First-principles data

formula	symmetry	case	theory	calculated direct band gap [eV]
orthorhombic GaBP2	Pmc2_1	-	DFT-HSE06	1.306
MgZn5S3Se3	P3m1	-1.2% biaxial strain in the (0001) plane	DD-RSH-CAM	3.417